First-principles data

- bcc columbium, cobalt–vacancy pair moving on the niobium sublattice, path: the lowest for long-range travel: DFT (r2SCAN) (remark: an unconfirmed saddle; the same calculation in PBEsol missed its lab check) pressure derivative of the migration barrier, dE_m/dP 2.6 Å3, minimum ∂Em/∂ε_biax over orientations, (110) plane, tensile strain positive -69 meV/%, strain derivative of the migration barrier for biaxial strain in the (110) plane (tensile positive), maximum over orientations 42 meV/%, strain sensitivity of the diffusion (migration) barrier, ∂Em/∂ε, uniaxial stress along [100], tension positive -9 meV/%
- face-centered cubic aluminium, palladium–vacancy pair moving on the aluminum sublattice, path: the lowest for long-range travel: DFT (PBEsol) (remark: a rival form or path lies close; this method missed its lab check) pressure derivative of the migration barrier, dE_m/dP 5.2 Å3, minimum ∂Em/∂ε_biax over orientations, (111) plane, tensile strain positive -51 meV/%, strain derivative of the migration barrier for biaxial strain in the (111) plane (tensile positive), maximum over orientations -9 meV/%, lower limit over orientations of the slope of hopping barrier versus tensile strain, uniaxial loading along [100] -43 meV/%, maximum strain derivative of the migration barrier over orientations, uniaxial stress along [100] (tensile strain positive) 10 meV/%
- β-gallia, carbon–vacancy pair moving on the oxygen sublattice, path: the lowest for long-range travel along one line, charge 0: DFT (r2SCAN) (remark: a rival form or path lies close; not checked against measurements) pressure derivative of the migration barrier, dE_m/dP -9.2 Å3, biaxial strain sensitivity of the activation energy for migration, (001) plane, tension positive 358 meV/%, strain sensitivity of the diffusion (migration) barrier, ∂Em/∂ε, uniaxial stress along [100], tension positive 293 meV/%
- alpha-Ti [P63/mmc], Au migration by the vacancy mechanism, path: the lowest for long-range travel within one plane, on Ti's site, paired with a vacancy of Ti: DFT (PBEsol) (remark: a rival form or path lies close; this method missed its lab check) pressure derivative of the migration barrier, dE_m/dP 0.9 Å3, biaxial strain sensitivity of the activation energy for migration, (001) plane, tension positive -49 meV/%, lower limit over orientations of the slope of hopping barrier versus tensile strain, uniaxial loading along [100] -55 meV/%, maximum strain derivative of the migration barrier over orientations, uniaxial stress along [100] (tensile strain positive) 67 meV/%
- cubic diamond (carbon), gallium interstitial migration, path: the lowest for long-range travel along one line, charge +1: hybrid DFT (HSE06) (remark: a rival form or path lies close; the same calculation in r2SCAN missed its lab check) pressure derivative of the migration barrier, dE_m/dP -1.6 Å3, minimum ∂Em/∂ε_biax over orientations, (001) plane, tensile strain positive 10 meV/%, strain derivative of the migration barrier for biaxial strain in the (001) plane (tensile positive), maximum over orientations 117 meV/%, lower limit over orientations of the slope of hopping barrier versus tensile strain, uniaxial loading along [110] -330 meV/%, maximum strain derivative of the migration barrier over orientations, uniaxial stress along [110] (tensile strain positive) 340 meV/%
- hcp elemental ruthenium, hydrogen interstitial migration, path: the lowest for long-range travel along one line: RPBE (remark: the same calculation in PBEsol missed its lab check) pressure derivative of the migration barrier, dE_m/dP 1.1 Å3, biaxial strain sensitivity of the activation energy for migration, (001) plane, tension positive -71 meV/%, strain sensitivity of the diffusion (migration) barrier, ∂Em/∂ε, uniaxial stress along [100], tension positive -26 meV/%
- cubic gallium monoarsenide, yttrium–vacancy pair moving on the gallium sublattice, path: the lowest for long-range travel, charge -3: hybrid DFT (HSE06) (remark: the same calculation in r2SCAN missed its lab check) pressure derivative of the migration barrier, dE_m/dP 1.7 Å3, minimum ∂Em/∂ε_biax over orientations, (001) plane, tensile strain positive -57 meV/%, strain derivative of the migration barrier for biaxial strain in the (001) plane (tensile positive), maximum over orientations 64 meV/%, lower limit over orientations of the slope of hopping barrier versus tensile strain, uniaxial loading along [110] -37 meV/%, maximum strain derivative of the migration barrier over orientations, uniaxial stress along [110] (tensile strain positive) 77 meV/%
- elemental silicon-I, aluminum–vacancy pair moving on the silicon sublattice, path: the lowest for long-range travel, charge 0: DFT (r2SCAN) (remark: this method missed its lab check) pressure derivative of the migration barrier, dE_m/dP 2.4 Å3, minimum ∂Em/∂ε_biax over orientations, (001) plane, tensile strain positive -35 meV/%, strain derivative of the migration barrier for biaxial strain in the (001) plane (tensile positive), maximum over orientations -1 meV/%, lower limit over orientations of the slope of hopping barrier versus tensile strain, uniaxial loading along [110] -89 meV/%, maximum strain derivative of the migration barrier over orientations, uniaxial stress along [110] (tensile strain positive) 65 meV/%